Simulation summary

At the rVV10 level, ordered PdSe0.25S1.75 [P3m1] shows an E_f of -0.30 eV atom⁻¹.
According to GFN1-xTB (tight binding), Sn4Si3Ge [P3m1] has a bulk modulus of 69 GPa.
According to r²SCAN, a neutral Sr vacancy in SrS2 [C2/c] (24-atom simulation cell) has a mean radial displacement of the defect's first coordination shell (positive outward) of 0.021 angstrom and a maximum host-atom displacement of 0.132 angstrom.
According to HSE, As substituting for P (next to 3 Ti and 3 V) in TiV3C2P2 [P3m1] (1 in 8) has a density of states within about 0.4 eV of the Fermi energy of 0.275 states/eV per atom.
According to r²SCAN, substitutional P on the Zn site in ZnTe [F-43m] (1 in every 16 substituted) has a lattice parameter along the a axis of 6.140 angstrom, an avg. dopant–NN distance (4 neighbors) of 2.795 angstrom and a ΔV/V (per-atom volumes) of 1.318 %.
At the HSE level, substitutional Ca on the Ti site (3-fold site) in Ti4AlN3 MAX phase (12.5% Ca-doped) (remark: doubtful) shows a net μ_spin per cell of 0.500 μ_B and a maximum local spin moment of 0.309 μ_B.
At the GGA-PBEsol level, a neutral Mg antisite on the Cu site (site 1 of 2) in MgCu6Al [P-6m2] (24-atom cell, chemical potentials of the pure elements) shows an energy of formation of 0.58 eV.
According to GGA-PBEsol, Y3SnGe3 [Cmcm] has a volume per atom of 22.4 Å3/atom.
At the r²SCAN level, ordered In0.375Al0.625P0.125As0.875 [Pm] shows a lattice parameter along the a axis of 7.115 angstrom, a lattice parameter b of 4.109 angstrom and a cell parameter along the c axis of 13.61 angstrom.
According to GGA-PBEsol, a neutral As antisite on the Sc site (next to 3 As and 3 Te) in Sc8SiAs3Te4 [R-3m] (32-atom simulation cell) has a density of states within about 0.4 eV of the Fermi energy of 0.374 states/eV per atom.
According to r²SCAN, a thin (010)-oriented layer of Ti4Fe2As3 (approximately 11 Å in thickness, {10-10}-oriented in the parent hexagonal frame, hafnium in place of the outermost titanium) has a density of states within about 0.2 eV of the Fermi energy of 0.582 states/eV per atom, a spin polarization near the Fermi level of -34.50 % and a maximum local spin moment of 2.685 μ_B.
According to HSE, the AgInTe2(010) surface [Pna2_1] (9.1 Å thick film) has a VBM depth below vacuum of 5.74 eV.
At the r²SCAN level, a neutral Cl vacancy in Cs2KRhCl6 [Fm-3m] (40-atom simulation cell) shows a net μ_spin per cell of 1 μ_B and a maximum local spin moment of 0.729 μ_B.
According to MACE-MPA-0 (machine-learned potential), Rb2LiTiCl6 [P-3m1] has a G_Hill of 6.30 GPa, a polycrystalline Young's modulus (Hill) of 16.80 GPa, a C11 of 33.90 GPa, a C12 of 11.65 GPa, a C13 of 6.11 GPa and a C33 of 35.42 GPa.
At the HSE level, CaRhZn2 [Cmcm] shows a density of states within about 0.4 eV of the Fermi energy of 0.354 states/eV per atom.
At the HSE level, a neutral Se vacancy (site 2 of 3) in Sn2Se3 [Cc] (30-atom cell, Se-rich) (remark: doubtful: it includes the strain energy of another functional's geometry) shows an energy of formation of 0.91 eV.
According to HSE, the (11-20) surface of CdZn3Te4 [R3m] (6.5 Å film) has a VBM depth below vacuum of 5.76 eV.
At the r²SCAN level, LaAuAl6 [P4/mmm] shows a density of states within about 0.4 eV of the Fermi energy of 0.284 states/eV per atom.
At the GGA-PBEsol level, AlZn7S5Te3 [P1] (near configuration) shows a lattice parameter along the a axis of 7.934 angstrom, a lattice parameter b of 7.901 angstrom, a cell parameter along the c axis of 13.75 angstrom and a minimum distance between the two aluminum atoms of 2.635 angstrom.
At the DFT-LDA level, a thin (110)-oriented layer of PdNi2Zn3 (around 8 angstroms thick, outermost nickel swapped out for manganese) shows a net magnetic moment μ of 0.58 μ_B/atom.
According to HSE, a neutral Be vacancy in zinc-blende BePo (Be-rich limit, 32-atom supercell) (remark: doubtful: it includes the strain energy of another functional's geometry) has an energy of formation of 1.73 eV.
At the GGA-PBEsol level, Ti4MoN4 [I4/m] shows a density of states within about 0.2 eV of the Fermi energy of 0.318 states/eV per atom, a G_Hill of 179.2 GPa, a polycrystalline Young's modulus (Hill) of 442.3 GPa, a C11 of 560.5 GPa, a C12 of 167.2 GPa and a C13 of 114.1 GPa.
At the SevenNet-l3i5 (machine-learned potential) level, Sc4IrAu2In [C2/m] shows a volume per atom of 19.9 Å3/atom.
According to DFT-LDA, ordered CsMg0.5Cd0.5Sb0.75As0.25 [Fmm2] has an E_f of -0.63 eV atom⁻¹.